PET-OMat-S (machine-learned potential) predicts that ZrRuN₂ (space group R3̄m) has an average volume per atom of 10.7 A^3/atom.